Simulation summary

tetragonal AgCuCl$_2$ (P4/mmm) | PBE | mean atomic volume 19.8 Å3/atom